DFT results

When monoclinic gallium aluminum nitride (Ga3AlN4) (Pm) (-2% (001) biaxial strain) is calculated with PBE+D3, the hole mass (harmonic mean over directions) is 0.554 m_e, the energy relative to the unstrained cell is 10.67 meV/atom and the mean in-plane stress, positive in tension is -7.796 GPa.
When orthorhombic calcium zinc sulfide (CaZn3S4) (Amm2) is calculated with mBJ (remark: doubtful), the hole mass (harmonic mean over directions) is 0.814 m_e.
When tetragonal calcium lead zirconium oxide (CaPbZr2O6) (P4/mmm) is calculated with PBE (remark: doubtful), the hole mass (harmonic mean over directions) is 1.874 m_e.
We ran LDA on tetragonal gallium aluminum phosphide (GaAlP2) (P-4m2) and found that its hole mass (harmonic mean over directions) is 0.261 m_e.
We ran vdW-DF-C09 on monoclinic zinc gallium aluminum oxide (Zn2GaAl3O8) (Cm) (uniaxially strained by -2% along [001]) (remark: doubtful) and found that its hole mass (harmonic mean over directions) is 1.516 m_e.
When monoclinic zirconium chloride (ZrCl4) (P2/c) (-3% [100] uniaxial strain, lateral dimensions fixed) is calculated with PBE+D3(BJ) (remark: doubtful), the hole mass (harmonic mean over directions) is 1.706 m_e.
When rhombohedral scandium indium aluminum nitride (Sc2In2AlN5) (R3m) is calculated with revPBE, the hole mass (harmonic mean over directions) is 0.580 m_e.
We ran PBEsol on trigonal indium gallium nitride (InGa2N3) (P3m1) (+3% (0001) biaxial strain) and found that its hole mass (harmonic mean over directions) is 0.277 m_e, its energy relative to the unstrained cell is 21.80 meV/atom and its mean in-plane stress, positive in tension is 8.861 GPa.
When tetragonal barium titanium tin oxide (Ba2TiSnO6) (P4/mmm) (+2% biaxial strain in (110), no Poisson relaxation) is calculated with r²SCAN (remark: doubtful), the hole mass (harmonic mean over directions) is 1.221 m_e.
When orthorhombic hafnium zirconium titanium oxide (HfZrTi2O8) (C222) (uniaxially strained by +1.6% along [001]) is calculated with PBE (remark: doubtful), the hole mass (harmonic mean over directions) is 2.541 m_e.
We ran WC on a nanosheet of hafnium tin sulfide (HfSn3S8) and found that its hole mass (harmonic mean over directions) is 0.344 m_e.
When orthorhombic Sr2Zr2O3Se3 (Pmmm) is calculated with PBE, the hole mass (harmonic mean over directions) is 0.515 m_e.
When chalcopyrite LiInS2 (I-42d) is calculated with PBE+D3(BJ), the hole mass (harmonic mean over directions) is 0.582 m_e.
We ran PBE on tetragonal SnSi4C5 (I-4m2) (+3.38% [110]/[001] shear strain) (remark: doubtful) and found that its hole mass (harmonic mean over directions) is 0.652 m_e.
When monoclinic scandium gallium aluminum nitride (ScGa3Al2N6) (Cm) is calculated with PBE (remark: doubtful), the hole mass (harmonic mean over directions) is 0.684 m_e.
When rhombohedral Hf3SSe5 (R3) is calculated with optB88-vdW, the hole mass (harmonic mean over directions) is 0.340 m_e.